First-principles data

| crystal | space group | case | expt. | theory | result |
|---|---|---|---|---|---|
| Rh2WO7 | #25 | - | - | r2SCAN+rVV10 | density 6.87 g cm⁻³; energy above the lowest-energy combination of other phases 248 meV per atom; E_coh 5.28 eV per atom; total density of states (TDOS) at EF 0.28 per eV per atom |
| FeSi2 | #59 | - | FeSi2 (Cmce): density 4.93 g/cm³ (298 K, pycnometric) | r2SCAN | density 5.11 g cm⁻³; E_coh 4.67 eV per atom; total density of states (TDOS) at EF 0.32 per eV per atom |
| Ni3TiO5 | #2 | - | - | r2SCAN+U | density 5.70 g cm⁻³; energy above the lowest-energy combination of other phases 65 meV per atom |
| CeMnFeB6 | Imm2 | no spin | - | r2SCAN | density 6.53 g cm⁻³; E_coh 5.94 eV per atom; total density of states (TDOS) at EF 0.609 per eV per atom |
| CaSO4 | #147 | - | CaSO4 (Cmcm): cohesive energy 2887.8 kJ/mol (298 K, standard enthalpy of atomisation); CaSO4 (orthorhombic, Cmcm): density 2.96 g/cm³ (298 K) | r2SCAN | density 2.24 g cm⁻³; energy above the lowest-energy combination of other phases 120 meV per atom; E_coh 5.01 eV per atom |
| Sr5Ti5O13 | #2 | - | - | r2SCAN+U | density 4.85 g cm⁻³; energy above the lowest-energy combination of other phases 62 meV per atom |
| SnO | #14 | - | SnO (P4/nmm): density 6.45 g/cm³ (given as specific gravity) | r2SCAN+U+rVV10 | density 5.86 g cm⁻³ |
| Ti3InBi | P4/nmm | - | - | r2SCAN+rVV10 | density 7.51 g cm⁻³; E_coh 4.20 eV per atom; total density of states (TDOS) at EF 0.635 per eV per atom |
| WPt3 | #221 | - | - | r2SCAN | density 20.74 g cm⁻³; energy above the lowest-energy combination of other phases 257 meV per atom; E_coh 6.30 eV per atom; total density of states (TDOS) at EF 0.66 per eV per atom |
| Ti6VFe5N2 | R-3m | - | - | r2SCAN | density 6.13 g cm⁻³; energy above the lowest-energy combination of other phases 28 meV per atom; E_coh 5.40 eV per atom; total density of states (TDOS) at EF 0.51 per eV per atom |
| LuSc3O6 | #206 | - | - | r2SCAN | density 5.44 g cm⁻³; energy above the lowest-energy combination of other phases 17 meV per atom; E_coh 7.19 eV per atom |
| AuTaSbS5 | #6 | - | - | r2SCAN+rVV10 | density 6.20 g cm⁻³; energy above the lowest-energy combination of other phases 154 meV per atom; E_coh 4.23 eV per atom; total density of states (TDOS) at EF 0.15 per eV per atom |
| Zn2Ni2O5 | #12 | - | - | r2SCAN+U | density 6.07 g cm⁻³ |
| MoP | #62 | - | MoP (hexagonal, P-6m2): density 7.34 g/cm³ (298 K) | r2SCAN | density 7.25 g cm⁻³; E_coh 5.11 eV per atom; total density of states (TDOS) at EF 0.468 per eV per atom |
| Heusler Rh2MnGe | - | - | - | r2SCAN | density 10.07 g cm⁻³; energy above the lowest-energy combination of other phases -15 meV per atom; E_coh 5.08 eV per atom; total density of states (TDOS) at EF 0.28 per eV per atom |
| Ag3ScO3 | #164 | - | - | r2SCAN | density 6.47 g cm⁻³; energy above the lowest-energy combination of other phases 39 meV per atom; E_coh 4.47 eV per atom |
| EuTa2S6 | C2/c | - | - | r2SCAN | density 5.82 g cm⁻³; energy above the lowest-energy combination of other phases 95 meV per atom; E_coh 5.29 eV per atom; total density of states (TDOS) at EF 0.22 per eV per atom |
| Y2AgCuO4 | #2 | - | - | r2SCAN | density 5.67 g cm⁻³; E_coh 5.83 eV per atom |
| AgTiS2 | R-3m | - | - | r2SCAN+rVV10 | density 4.82 g cm⁻³; E_coh 4.62 eV per atom; total density of states (TDOS) at EF 0.41 per eV per atom |
| NiGa2ZrN4 | #31 | - | - | r2SCAN | density 5.85 g cm⁻³; energy above the lowest-energy combination of other phases 223 meV per atom; E_coh 5.03 eV per atom |
| Ir2Au3 | #10 | - | - | r2SCAN | density 20.02 g cm⁻³; energy above the lowest-energy combination of other phases 40 meV per atom; E_coh 4.86 eV per atom; total density of states (TDOS) at EF 0.52 per eV per atom |
| V5NiIn2 | #140 | - | - | r2SCAN | density 7.18 g cm⁻³; energy above the lowest-energy combination of other phases 170 meV per atom; E_coh 4.05 eV per atom; total density of states (TDOS) at EF 0.62 per eV per atom |
| Ag2TiNbS4 | #143 | - | - | r2SCAN+rVV10 | density 5.42 g cm⁻³; energy above the lowest-energy combination of other phases 10 meV per atom; E_coh 4.82 eV per atom; total density of states (TDOS) at EF 0.18 per eV per atom |
| SrLa3SbSe4 | Cm | - | - | r2SCAN | density 4.95 g cm⁻³; energy above the lowest-energy combination of other phases 67 meV per atom; E_coh 5.03 eV per atom |